crystal & system & theory & remark & result \\
\hline
a-Al$_2$O$_3$ with F coverage of 7.2 nm⁻² & surface Al atom (bonded to F and 2 O, and to F of the adsorbate; 1.0 Å below the adsorbate-free surface's top heavy atom) beside intact adsorbed SiF4, coverage 0.90 per nm² & PBEsol ΔSCF on r2SCAN+rVV10 geometries & its lab check passed, but had no case like this; one small patch, and a learned potential made the glass; the surface is metastable, as it has a lower form; at best metastable, as a reacted form is lower; a bond of the surface opens & aluminum 2p3/2 core-electron binding energy shift (ΔCEBE) from the same level in the substrate 0.31 eV \\
clean (110)-oriented NiAl surface & Al atom (bonded to H and N, and to 2 Ni of the surface) of intact adsorbed AlH3(NMe3), coverage 1.08 per nm² & r2SCAN ΔSCF on r2SCAN+rVV10 geometries & its lab check passed, but had no case like this & aluminum 2p3/2 core-electron binding energy shift (ΔCEBE) from the same level in the substrate 0.82 eV; initial-state term of ΔE$_B$(Al 2p3/2) relative to the substrate line 0.49 eV; relaxation contribution to the Al 2p3/2 chemical shift with respect to the substrate peak 0.33 eV \\
clean (110)-oriented RuAl surface & Al atom (bonded to 3 C, and to 2 Ru and Al of the surface) of intact adsorbed AlEt3, coverage 1.00 per nm² & PBEsol ΔSCF on r2SCAN+rVV10 geometries & its lab check passed, but had no case like this & aluminum 2p3/2 core-electron binding energy shift (ΔCEBE) from the same level in the substrate 0.59 eV \\
low-cristobalite SiO$_2$ (101) facet terminated by single silanols at 4.9/nm² & Al atom (in C2H6Al; bonded to 2 C, and to 2 O of the surface) of the adsorbed product of the step O-SiMe3* + AlMe3 → O-AlMe2* + SiMe4 (earlier: SiMe3(NMe2) binds at O-H and loses NMe2 as HNMe2), coverage 0.61 per nm² & PBEsol ΔSCF on r2SCAN+rVV10 geometries & not checked against measurements; the product may have lower forms & ΔBE(Al 2p3/2) vs. Al bonded to 3 C in AlMe3(g) -0.36 eV \\
(0001) surface of AlN with three fluorine atoms for every four outermost aluminum atoms & surface Al atom (bonded to 3 N, and to Cl of the adsorbate; 1.8 Å below the adsorbate-free surface's top heavy atom) beside reacted AlCl3 (split into AlCl2 (on Al and F) and Cl (on Al)), coverage 1.00 per nm² & HSE06 ΔSCF on r2SCAN+rVV10 geometries & its lab check passed, but had no case like this; the slab has an unscreened polarization field; the slab's own field lowers the top's lines by roughly 0.55 eV against the substrate's; other products may be lower & aluminum 2p3/2 core-electron binding energy shift (ΔCEBE) from the same level in the substrate 0.35 eV \\